[PBEsol] tetragonal lead titanium ruthenium oxide Pb₂TiRuO₆ [P4/mmm]: density of states within about 0.2 eV of the Fermi energy = 0.371 states/eV per atom, spin polarization around the Fermi energy = 20.28 %, maximum site-projected spin moment = 0.486 μB